First-principles data

trigonal Ho2 O2 Se1 (P-3m1, #164) was studied in r2SCAN+rVV10, where its modulus of rigidity equals 73 GPa and its E equals 185 GPa. Within r2SCAN+rVV10, orthorhombic In1 Sb1 Se1 (Pbam, #55) is found to have a net magnetic moment μ of 0.00 μB/atom.